Computed values

monoclinic ZrO2 (P2_1/c), substitutional Rh on the Zr site (Rh_Zr), charge 0, spin 1/2, about C1 symmetry, nucleus: Zr with 7 O at 2.06 to 2.28 Å, 3.41 Å from the atom with the most spin
functional: DD-PBE0 on HSE06 geometries
remark: hardly checked against measurements for such a metal; the isotropic part is numerically unsure by about 3 MHz; the isotropic part lacks core polarization
a_iso(⁹¹Zr): -5.83 MHz